BiScO<sub>3</sub> (R3c) was studied in RPBE (remark: doubtful), where its hole eff. mass (directional harmonic avg.) equals 2.078 m₀.
Within GLLB-SC, GaAlAsP (P-4m2) (superlattice, 4/4 stacking) is found to have a hole eff. mass (directional harmonic avg.) of 0.301 m₀.
Within PBEsol, defect chalcopyrite HgAl<sub>2</sub>S<sub>4</sub> (remark: doubtful) is found to have a hole eff. mass (directional harmonic avg.) of 0.511 m₀.
In<sub>2</sub>AlGaSSe<sub>3</sub> (P3m1) (superlattice, 1/1 stacking) was studied in PBE+D3(BJ), where its hole eff. mass (directional harmonic avg.) equals 0.249 m₀.
ordered CsI<sub>0.5</sub>Br<sub>0.5</sub> (P4/mmm) (superlattice, 1/1 stacking) was studied in TPSS, where its hole eff. mass (directional harmonic avg.) equals 0.787 m₀.
PbMgSe<sub>2</sub> (P6<sub>3</sub>mc) was studied in PBEsol, where its hole eff. mass (directional harmonic avg.) equals 0.525 m₀.
CdMg<sub>3</sub>Se<sub>2</sub>S<sub>2</sub> (Cm) (superlattice, 1/1 stacking) was studied in PBE+D4, where its hole eff. mass (directional harmonic avg.) equals 0.565 m₀.
ZrSnS4 (P3m1) was studied in PBE+D3(BJ), where its hole eff. mass (directional harmonic avg.) equals 0.808 m₀.
A-type Sc<sub>2</sub>O<sub>3</sub> was studied in RPBE+U, where its hole eff. mass (directional harmonic avg.) equals 0.845 m₀.
Within mBJ, Li<sub>3</sub>PSe<sub>4</sub> (I-42m) is found to have a hole eff. mass (directional harmonic avg.) of 1.280 m₀.
SrZn<sub>2</sub>N<sub>2</sub> (P-3m1) was studied in PBE, where its hole eff. mass (directional harmonic avg.) equals 0.195 m₀.
calcite-type AlBO3 (R-3c) was studied in PBEsol, where its hole eff. mass (directional harmonic avg.) equals 1.259 m₀.